{"formula": "Nb2Cr3Mo", "sg": "R-3m", "xc": "r²SCAN", "near-Fermi-level density of states (DOS, window half-width ≈ 0.2 eV) [states/eV per atom]": 1.057}